First-principles data

RuAl (#221), slip by 1/2[1-11] on (110), under 3% compressive strain along the plane's normal, counting the work against that constant stress by PBEsol on r2SCAN geometries (remark: not checked against measurements) → unstable stacking fault energy γ_usf with relaxation only normal to the slip plane 1330 mJ/m², γ-surface energy at the full slip vector, atoms relaxed only perpendicular to the slip plane 908 mJ/m²